Simulation summary

Task: estimate the DFT-PBEsol result for Sr$_{3}$Ga$_{2}$As$_{4}$ in C2/m.
Answer: average volume per atom 25.7 Å3/atom

Task: estimate the DFT (r2SCAN) result for Cu3AlGa2O6 in C2/m.
Answer: average volume per atom 10.6 Å3/atom